{"formula": "NaZnSO4F", "sg": "C2/c", "case": "Cl replacing O (site 2 of 2), site fraction 1/16", "xc": "MS-PBEl", "net spin magnetic moment per cell [Bohr magnetons]": 1, "largest local spin magnetic moment μ_spin [Bohr magnetons]": 0.255}
{"formula": "MnZnTi2O6", "sg": "R3", "case": "Al replacing Zn, site fraction 1/4", "xc": "optPBE-vdW", "net spin magnetic moment per cell [Bohr magnetons]": 19, "largest local spin magnetic moment μ_spin [Bohr magnetons]": 4.294}
{"formula": "Mg3CdSe4", "sg": "P-43m", "case": "neutral Cd vacancy defect, supercell of 32 atoms", "xc": "r2SCAN+rVV10", "net spin magnetic moment per cell [Bohr magnetons]": 2, "largest local spin magnetic moment μ_spin [Bohr magnetons]": 0.240}
{"formula": "MoBr4", "sg": "C2/m", "case": "neutral Br vacancy defect (site 2 of 3), supercell of 30 atoms", "xc": "r2SCAN+rVV10", "net spin magnetic moment per cell [Bohr magnetons]": 7, "largest local spin magnetic moment μ_spin [Bohr magnetons]": 0.949}
{"formula": "Ag2MnF5", "sg": "C2/c", "case": "Hg replacing Ag, site fraction 1/8", "xc": "DFT (LDA)", "net spin magnetic moment per cell [Bohr magnetons]": 1, "largest local spin magnetic moment μ_spin [Bohr magnetons]": 3.822}
{"formula": "Sr4SSe3", "sg": "P2/c", "case": "Sb substituting for Se (site 3 of 3), 1 in 12", "xc": "DFT (r2SCAN)", "net spin magnetic moment per cell [Bohr magnetons]": 1, "largest local spin magnetic moment μ_spin [Bohr magnetons]": 0.529}
{"formula": "Ba2LaNbO6", "sg": "C2/m", "case": "P replacing O (5-fold site), site fraction 1/24", "xc": "SOGGA", "net spin magnetic moment per cell [Bohr magnetons]": 1.001, "largest local spin magnetic moment μ_spin [Bohr magnetons]": 0.300}
{"formula": "4H-SnS2", "case": "B replacing Sn, site fraction 1/8", "xc": "rVV10", "net spin magnetic moment per cell [Bohr magnetons]": 1, "largest local spin magnetic moment μ_spin [Bohr magnetons]": 0.257}